- H-terminated Si(100)-(2×1) (one H per dimer atom), band of the Si-H stretch of SiH bonded to three Si (2 modes per cell) at the reacting site before the step Si-H* + HfBr4 → Si-HfBr3* + HBr, 1.2 nm² per periodic cell: rev-vdW-DF2 harmonic wavenumber (intensity-weighted mean) 2081 cm-1